DFT results

Task: estimate the rev-vdW-DF2//r2SCAN+rVV10 result for the removal of one surface atom as SiF(g) on F-exchanged Si(110):H (one H per top Si atom) with 2.4 H per nm² converted to F (in-plane supercell area: 1.25 nm2) (remark: not checked against measurements; an upper bound).
Answer: removal energy (at the easiest site found, with any ligands taken from the surface) 5.12 eV

Task: estimate the rev-vdW-DF2//r2SCAN+rVV10 result for the removal of one surface atom as CuI(g) on Cu(110) surface carrying 8.4 adsorbed iodine atoms per nm², with no termination before adsorption (in-plane supercell area: 0.72 nm2) (remark: not checked against measurements; a rebuilt layer, which a real surface needn't reach; an upper bound).
Answer: removal energy (at the easiest site found, with any ligands taken from the surface) 2.52 eV

Q: What does RPBE//r2SCAN+rVV10 give for the removal of one surface atom as SiO(g) on Si0.5Ge0.5(100)-(2×1), with one Cl on each dimer atom, after adsorbing 0.8 O per nm² (1.23 nm² cell) (remark: not checked against measurements; a rebuilt layer, which a real surface needn't reach; an upper bound; one random arrangement of the alloy)?
A: The removal energy (at the easiest site found, with any ligands taken from the surface) is 3.59 eV.

Q: What does HSE06//r2SCAN+rVV10 give for the removal of one surface atom as AlCl3(g) on initially bare amorphous Al2O3, after replacing 7.2 O per nm² by 2 Cl each (1.11 nm² cell) (remark: not checked against measurements; a rebuilt layer, which a real surface needn't reach; an upper bound; one patch of a glass that a learned potential made)?
A: The removal energy (at the easiest site found, with any ligands taken from the surface) is 0.61 eV.

Q: What does HSE06//r2SCAN+rVV10 give for the removal of one surface atom as HfCl4(g) on amorphous HfO2 with 6.7 OH per nm², after adsorbing 6.7 HCl per nm² (1.20 nm² cell) (remark: not checked against measurements; a rebuilt layer, which a real surface needn't reach; an upper bound; one patch of a glass that a learned potential made)?
A: The removal energy (at the easiest site found, with any ligands taken from the surface) is 1.80 eV.

Task: estimate the HSE06//r2SCAN+rVV10 result for the removal of one surface atom as H2O(g) on initially bare monoclinic ZrO2(-111), after adsorbing 3.0 HCl per nm² (1.33 nm² cell) (remark: not checked against measurements; an upper bound).
Answer: removal energy (at the easiest site found, with any ligands taken from the surface) 1.63 eV

Task: estimate the HSE06//r2SCAN+rVV10 result for the removal of one surface atom as AsF3(g) on initially bare GaAs(110), after adsorbing 4.4 HF per nm² (1.35 nm² cell) (remark: not checked against measurements; an upper bound).
Answer: removal energy (at the easiest site found, with any ligands taken from the surface) 4.52 eV

Task: estimate the HSE06//r2SCAN+rVV10 result for the removal of one surface atom as H2O(g) on reorganized amorphous InGaZnO4 surface with OH termination after HF adsorption to a coverage of 5.2 nm⁻² (in-plane supercell area: 1.16 nm2) (remark: not checked against measurements; a rebuilt layer, which a real surface needn't reach; an upper bound; one patch of a glass that a learned potential made).
Answer: removal energy (at the easiest site found, with any ligands taken from the surface) 0.84 eV

Q: What does rev-vdW-DF2//r2SCAN+rVV10 give for the removal of one surface atom as AlCl3(g) on Al(110) surface carrying 17.8 adsorbed chlorine atoms per nm², with no termination before adsorption (in-plane supercell area: 0.90 nm2) (remark: not checked against measurements; a rebuilt layer, which a real surface needn't reach; an upper bound)?
A: The removal energy (at the easiest site found, with any ligands taken from the surface) is 0.88 eV.

Task: estimate the rev-vdW-DF2//r2SCAN+rVV10 result for the removal of one surface atom as Ti(g) on TiN(100) slab, initially bare, with O surface coverage of 11.2 atoms per square nanometre (in-plane supercell area: 0.71 nm2) (remark: not checked against measurements; a rebuilt layer, which a real surface needn't reach; an upper bound; the slab may be too thin).
Answer: removal energy (at the easiest site found, with any ligands taken from the surface) 13.43 eV

Q: What does r2SCAN+rVV10 give for the removal of one surface atom as PCl3(g) on InP(110) slab, initially bare, with Cl surface coverage of 2.7 atoms per square nanometre (in-plane supercell area: 1.47 nm2) (remark: not checked against measurements; a rebuilt layer, which a real surface needn't reach; an upper bound)?
A: The removal energy (at the easiest site found, with any ligands taken from the surface) is 4.62 eV.

Task: estimate the HSE06//r2SCAN+rVV10 result for the removal of one surface atom as H2O(g) on hydroxylated α-cristobalite SiO2(101) with 4.9 single silanols per nm², after adsorption of 3.7 HCl per nm² (in-plane supercell area: 1.63 nm2) (remark: not checked against measurements; an upper bound).
Answer: removal energy (at the easiest site found, with any ligands taken from the surface) 0.86 eV

Task: estimate the rev-vdW-DF2//r2SCAN+rVV10 result for the removal of one surface atom as AlF3(g) on AlN(10-10), with one F on each top Al and one H on each top N, after replacing 3.2 N per nm² by 3 F each (in-plane supercell area: 0.93 nm2) (remark: not checked against measurements; a rebuilt layer, which a real surface needn't reach; an upper bound).
Answer: removal energy (at the easiest site found, with any ligands taken from the surface) 1.74 eV

Task: estimate the RPBE//r2SCAN+rVV10 result for the removal of one surface atom as GeF2(g) on initially bare Ge(100), with buckled dimers (p(2×2)), after adsorbing 1.6 HF per nm² (1.28 nm² cell) (remark: not checked against measurements; an upper bound).
Answer: removal energy (at the easiest site found, with any ligands taken from the surface) 2.10 eV

Q: What does RPBE//r2SCAN+rVV10 give for the removal of one surface atom as H2O(g) on wurtzite-phase ZnO(0001), hydroxylated at 5.6 bridging OH per nm², with a subsequently adsorbed load of 7.4 HCl per nm² (in-plane supercell area: 1.08 nm2) (remark: not checked against measurements; a rebuilt layer, which a real surface needn't reach; an upper bound; the polar slab has an unscreened field)?
A: The removal energy (at the easiest site found, with any ligands taken from the surface) is 0.37 eV.

Task: estimate the rev-vdW-DF2//r2SCAN+rVV10 result for the removal of one surface atom as CF2(g) on F-covered diamond(100) at 4.0 F atoms/nm², starting from the clean (2×1) symmetric-dimer surface (in-plane supercell area: 1.01 nm2) (remark: not checked against measurements; an upper bound; its electronic state is in doubt; r2SCAN+rVV10's magnetism here may be an artefact).
Answer: removal energy (at the easiest site found, with any ligands taken from the surface) 8.34 eV